First-principles data

Formula & Symmetry & Case & Theory & Work function [eV] \\
\hline
Nb5Si3 & P63/mcm & (10-12) surface & r2SCAN & 4.26 \\
HgPo & Fm-3m & (100) slab & r2SCAN & 4.76 \\
L10 MnPt & - & (112) slab & r2SCAN & 4.41 \\
Ho2Ta2C3 & C2/m & (001) surface & r2SCAN & 3.89 \\
ScHf$_{5}$Si$_{4}$ & P4/m & (100) slab & r2SCAN & 3.55 \\
Fe5Co4Ge & C2/m & (001) surface & r2SCAN & 4.60 \\
UCo$_{2}$Ge$_{2}$ & I4/mmm & (102) slab & r2SCAN & 3.99 \\
Pd$_{4}$Cu$_{3}$Al$_{2}$ & I4/mmm & (116) slab & PBEsol & 4.61 \\
Ho$_{2}$Pt$_{6}$B & R-3m & (10-11) slab & r2SCAN & 4.54 \\
V5C2 & C2/m & (150) surface & r2SCAN & 3.42 \\
Mn$_{2}$CoSn$_{3}$ & Cmmm & (010) slab & r2SCAN & 4.28 \\
Ti$_{5}$O & C2/c & (310) slab & r2SCAN & 3.34 \\